Calculations on the transition state of the gas-phase protolysis Nb((CH3)3CN)(N(CH3)2)3 + (CH3)3CNH2 → Nb((CH3)3CNH)((CH3)3CN)(N(CH3)2)2 + HN(CH3)2 (singlet path) with ωB97X-D3(BJ) yield an imaginary frequency ν‡ (absolute value) of 1300 cm-1 and a Hirshfeld fragment charge (first reactant) of 0.04 e.
With ωB97X-D3(BJ), we obtain for the transition state of the gas-phase ligand exchange WH3Cl3 + SiH4 → WH4Cl2 + SiH3Cl (singlet path) an imaginary frequency ν‡ (absolute value) of 261 cm-1, a W–Si bond length (additional bond between the reactants) of 3.06 Å, a MBO(W–Si) for the additional bond between reactants 1 and 2 of 0.22 and a Hirshfeld fragment charge (first reactant) of -0.05 e.
With ωB97X-D3(BJ), we obtain for the transition state of the gas-phase reaction Hf(N(CH3)2)3Cp + cyclo[NHSiH2NHSiH2] → Hf(NHSiH2NHSiH2(cyclo[CHCHCHCHCH]))(N(CH3)2)3 (singlet path; second reactant: a molecular model of a silazane ring of two Si; surface modeled: silicon nitride) (remark: another of the model's groups binds in the highest saddle, which may lie too low) an imaginary frequency ν‡ (absolute value) of 73 cm-1, a Hf–Si bond length (additional bond between the reactants) of 2.99 Å, a MBO(Hf–Si) for the additional bond between reactants 1 and 2 of 0.22, a Hf–H bond length (additional bond between the reactants) of 2.32 Å, a MBO(Hf–H) for the additional bond between reactants 1 and 2 of 0.20 and a C–Si bond length (additional bond between the reactants) of 2.67 Å.
Calculations on the gas-phase silyl-transfer TS leading from the reactants MoOCl₃ and SiH₂Cl₂ to the products MoO(SiHCl₂)Cl₂ and HCl (doublet-state reaction) with ωB97X-D3(BJ) yield an imaginary frequency ν‡ (absolute value) of 707 cm-1, a Mo–H bond length (additional bond between the reactants) of 1.94 Å, a MBO(Mo–H) for the additional bond between reactants 1 and 2 of 0.21, a Hirshfeld fragment charge (first reactant) of -0.02 e and a sum of atomic spin populations over the first reactant of 0.98.
Calculations on the transition state of the gas-phase protolysis NbH3Cp2 + HCl → NbH2Cp2Cl + H2 (singlet path) with ωB97X-D3(BJ) yield an imaginary frequency ν‡ (absolute value) of 486 cm-1, a Nb–H bond length (additional bond between the reactants) of 2.54 Å, a MBO(Nb–H) for the additional bond between reactants 1 and 2 of 0.15 and a Hirshfeld fragment charge (first reactant) of 0.52 e.
Calculations on the transition state of the gas-phase oxidative addition Rh(hfac)(CO) + N2H4 → Rh(hfac)(NH2)2(CO) (singlet path; hfac: hexafluoroacetylacetonate) with ωB97X-D3(BJ) (remark: spin-contaminated) yield an imaginary frequency ν‡ (absolute value) of 960 cm-1, a Hirshfeld fragment charge (first reactant) of -0.05 e and an absolute value of the total spin population summed over the first reactant's atoms of 0.42.
Calculations on the gas-phase silyl-transfer TS leading from the reactants Ti(CH₃)Cl₃ and SiH₂Cl₂ to the products Ti(SiHCl₂)Cl₃ and CH₄ (reaction path with 2S+1 = 1) with ωB97X-D3(BJ) yield an imaginary frequency ν‡ (absolute value) of 1018 cm-1, a Ti–H bond length (additional bond between the reactants) of 1.75 Å, a MBO(Ti–H) for the additional bond between reactants 1 and 2 of 0.31 and a Hirshfeld fragment charge (first reactant) of 0.00 e.
With ωB97X-D3(BJ), we obtain for the first-order saddle point on the gas-phase ligand-exchange pathway from IrH₃F₃ + AlH₃ to IrH₄F₂ + AlH₂F (spin quartet) an imaginary frequency ν‡ (absolute value) of 194 cm-1, a F–Al bond length (additional bond between the reactants) of 1.81 Å, a MBO(F–Al) for the additional bond between reactants 1 and 2 of 0.67, a Hirshfeld fragment charge (first reactant) of -0.14 e and a sum of atomic spin populations over the first reactant of 1.92.
Calculations on the first transition state in the aqueous cleavage of the Si-N bond of Si(NH2)2-NH in the ring Si(NH2)2NH(SiH2NH) (a cluster model of silicon nitride) by water (helped by H3PO4) (3 further explicit waters, etchant at 1 mol/L, associative path; at this point: Si-O forms) with B3LYP-D4/C-PCM yield an imaginary frequency (absolute value) of 59 cm-1 and a forming bond–leaving group bond angle of 166 deg.
With ωB97X-D3(BJ), we obtain for the transition state of the gas-phase ligand exchange Ni(acac)2 + Al(CH3)2Cl → Ni(acac)Cl + Al(acac)(CH3)2 (triplet path, step 2 of 2; acac: acetylacetonate) an imaginary frequency ν‡ (absolute value) of 98 cm-1, an O–Al bond length (additional bond between the reactants) of 2.17 Å, a MBO(O–Al) for the additional bond between reactants 1 and 2 of 0.29, a Hirshfeld fragment charge (first reactant) of 0.29 e and a sum of atomic spin populations over the first reactant of 1.92.
Calculations on the transition state of the gas-phase ligand exchange PtH(MeCp)(CH3)2 + AlH3 → PtH2(MeCp)(CH3) + AlH2(CH3) (step 1 of 2 on the singlet surface) with ωB97X-D3(BJ) yield an imaginary frequency ν‡ (absolute value) of 342 cm-1, a Pt–Al bond length (additional bond between the reactants) of 2.75 Å, a MBO(Pt–Al) for the additional bond between reactants 1 and 2 of 0.25 and a Hirshfeld fragment charge (first reactant) of 0.25 e.
Calculations on the first-order saddle point on the gas-phase ligand-exchange pathway from GaHF₂ + SiH₄ to GaH₂F + SiH₃F (reaction path with 2S+1 = 1) with ωB97X-D3(BJ) yield an imaginary frequency ν‡ (absolute value) of 312 cm-1, a Ga–Si bond length (additional bond between the reactants) of 2.80 Å, a MBO(Ga–Si) for the additional bond between reactants 1 and 2 of 0.20 and a Hirshfeld fragment charge (first reactant) of -0.04 e.